First-principles data

O-transfer step from adsorbed HCHO to the Ru(101̄5) surface, HCHO* → CH₂* + O* by r²SCAN+rVV10//rev-vdW-DF2 (remark: the same calculation in rev-vdW-DF2 missed its lab check) → E_a from the adsorbed reactant 0.78 eV, E_a,app (from the gas-phase reactant) -1.28 eV
elementary step CHCHCHCHC* → CHCHCHC* + CH* on TiN(100) with mixed N/Ti termination by r²SCAN+rVV10//rev-vdW-DF2 (remark: the same calculation in rev-vdW-DF2 missed its lab check) → E_a from the adsorbed reactant 1.16 eV
elementary step *MoO(OH) → *MoO₂ + *H on tetragonal-phase MoSi₂(110) with mixed Mo/Si termination by RPBE//rev-vdW-DF2 → E_a from the adsorbed reactant 0.91 eV
loss of one H atom from adsorbed Rh(C₂H₅)(PF₃)₂ to the Al/Rh-terminated RhAl(110) surface, leaving Rh(C₂H₄)(PF₃)₂* and H* by RPBE//rev-vdW-DF2 → E_a from the adsorbed reactant 0.91 eV
reaction SiClN(CH3)2* → SiN(CH3)2* + Cl* on Si-terminated ZrSi2(021) (axes c < a < b) by rev-vdW-DF2 (remark: this method missed its lab check; the barrier may be too low, as DFT didn't follow the whole path) → E_a from the adsorbed reactant 0.18 eV
dissociation of adsorbed SiHF into SiF* and H* on Si-terminated CoSi₂(111) by r²SCAN+rVV10//rev-vdW-DF2 (remark: the same calculation in rev-vdW-DF2 missed its lab check) → E_a from the adsorbed reactant 1.02 eV
dissociation of adsorbed SiH₂I into SiH₂* and I* on Si-terminated C54 TiSi₂(111) by r²SCAN+rVV10//rev-vdW-DF2 (remark: the same calculation in rev-vdW-DF2 missed its lab check) → E_a from the adsorbed reactant 0.07 eV
surface reaction Ni(CO)₃(a) → Ni(CO)₂(a) + CO(a) over Ni-terminated Ni₂Si(100) (δ phase, axes b < a < c) by r²SCAN+rVV10//rev-vdW-DF2 (remark: the same calculation in rev-vdW-DF2 missed its lab check) → E_a from the adsorbed reactant 0.46 eV
the reaction Ti(CH3C(CH2)CH3)I3* → TiI3* + CH3C(CH2)CH3* on Al-terminated Al3Ti(110) by rev-vdW-DF2 (remark: this method missed its lab check; the saddle has no imaginary mode on a rigid slab) → E_a from the adsorbed reactant 0.28 eV
the reaction NiCp(NO)* → Ni(NO)* + (Cp)* on Si-terminated NiSi2(111) by optB88-vdW//rev-vdW-DF2 (remark: the same calculation in rev-vdW-DF2 missed its lab check) → E_a from the adsorbed reactant 0.29 eV, E_a,app (from the gas-phase reactant) -1.43 eV
the reaction MoO(NH)* → MoO* + NH* on Mo/N-terminated β-Mo2N(001) by optB88-vdW//rev-vdW-DF2 (remark: the same calculation in rev-vdW-DF2 missed its lab check) → E_a from the adsorbed reactant 1.68 eV
reaction CO* → C* + O* on Al-terminated RuAl(100) by rev-vdW-DF2 (remark: this method missed its lab check) → E_a from the adsorbed reactant 0.68 eV, E_a,app (from the gas-phase reactant) -0.18 eV
the reaction Me-amd* → CH3NC(CH3)NCH2* + H* on Al-terminated θ-CuAl2(001), Me-amd: N,N'-dimethylacetamidinate by r²SCAN+rVV10//rev-vdW-DF2 (remark: the same calculation in rev-vdW-DF2 missed its lab check) → E_a from the adsorbed reactant 1.11 eV
OSiO* -> SiO* + O* on RhSi(011) with the MnP structure, Si-terminated, in the b < a < c setting by RPBE//rev-vdW-DF2 (remark: the top lies below the separated reactants or products) → E_a from the adsorbed reactant 1.20 eV
the reaction CHNH2* → CHNH* + H* on Si-terminated PtSi(011) (axes b < a < c) by RPBE//rev-vdW-DF2 → E_a from the adsorbed reactant 0.77 eV
reaction Mo(acac)* → Mo* + acac* on Mo(110), acac: acetylacetonate by optB88-vdW//rev-vdW-DF2 (remark: the same calculation in rev-vdW-DF2 missed its lab check; the barrier may be far too high, as the path may not begin at the reactant's lowest pose) → E_a from the adsorbed reactant 0.52 eV
the reaction NO* → N* + O* on Si-terminated IrSi(011) (axes b < a < c) by rev-vdW-DF2 (remark: this method missed its lab check) → E_a from the adsorbed reactant 0.43 eV
OH* → H* + O* on CH₃C-precovered Rh(111) (6.0 CH₃C/nm²), 1.01 nm² cell by optB88-vdW//rev-vdW-DF2 (remark: the same calculation in rev-vdW-DF2 missed its lab check on clean surfaces' barriers) → E_a from the adsorbed reactant 0.98 eV, reverse barrier height, E_b,rev, from products at infinite separation on the surface 1.11 eV, difference in gas-referenced transition-state energy between the covered and clean surfaces (covered − clean) 0.10 eV
reaction cyclo[CH2CH2CHCHCH]* → CpH* + H* on Ni/Si-terminated NiSi(010) (axes b < a < c) by optB88-vdW//rev-vdW-DF2 (remark: the same calculation in rev-vdW-DF2 missed its lab check) → E_a from the adsorbed reactant 0.48 eV
CHCC(O)CCHCHC* fragmentation step giving CCHCHCC(C)O* + CH* on an Ir(111) slab by rev-vdW-DF2 (remark: this method missed its lab check) → E_a from the adsorbed reactant 1.28 eV
the reaction Al(CH3)(Cp)* → Al(Cp)* + CH3* on Al-terminated Al3Ta(110) by r²SCAN+rVV10//rev-vdW-DF2 (remark: the same calculation in rev-vdW-DF2 missed its lab check) → E_a from the adsorbed reactant 0.54 eV
loss of one H atom from adsorbed CH₃N(C)CH₂CH₂N(CH₂)CH₃ to the Al/Ni-terminated NiAl(110) surface, leaving CH₃N(C)CH₂CH₂N(CH)CH₃* and H* by r²SCAN+rVV10//rev-vdW-DF2 (remark: the same calculation in rev-vdW-DF2 missed its lab check) → E_a from the adsorbed reactant 0.71 eV
dissociation of adsorbed CH₂N into HCN* and H* on Si-terminated Mo₅Si₃(110) by RPBE//rev-vdW-DF2 (remark: the barrier may be too low, as DFT didn't follow the whole path) → E_a from the adsorbed reactant 1.15 eV
decomposition of adsorbed NH₂ to adsorbed NH and adsorbed H on silicon-terminated TiSi(210) (indexed with b < c < a) by r²SCAN+rVV10//rev-vdW-DF2 (remark: the same calculation in rev-vdW-DF2 missed its lab check) → E_a from the adsorbed reactant 0.94 eV